{"formula": "β-Si3N4(0001) with 6.0 OH and 6.0 NH per nm²", "case": "bis(ethylbenzene)molybdenum adsorbed, 1.50 nm² cell, gas at 10 Pa", "xc": "transition-state theory on r2SCAN+rVV10", "remark": "not checked against measurements; the slab has a lower form", "base-10 logarithm of the equilibrium fractional coverage of the intact adsorbate at 250 °C, without reactions": -6.3}
{"formula": "(1̄11) facet of monoclinic HfO₂ bearing 2.3 terminal and 2.3 bridging hydroxyl (OH) groups per square nanometer", "case": "reaction Ru(tmm)(CO)3 → Ru(tmm)(CO)2* + CO (Ru(tmm)(CO)3 = tricarbonyl(trimethylenemethane)ruthenium) at a full inhibitor layer of (dimethylamino)trimethylsilane (bound by SiMe3(NMe2) + H* → SiC3H9* + C2H7N; 3.1 per nm²), 1.31 nm² cell, gas at 10 Pa", "xc": "transition-state theory on rev-vdW-DF2//r2SCAN+rVV10", "remark": "not checked against measurements; from a constrained structure, not a true saddle; with estimated vibrations", "k_B T² d ln k/dT for the reaction from the adsorbed state at 250 °C [eV]": 4.95, "log10 of the forward rate constant from the adsorbed state (s⁻¹) at 250 °C": -34.9, "log10 of the reaction probability per impingement at T = 250 °C": -50.1}